PtS2 (P-3m1), sheet, 4 layers
functional: PBE+D3(BJ)
cleavage energy: 0.62 J/m^2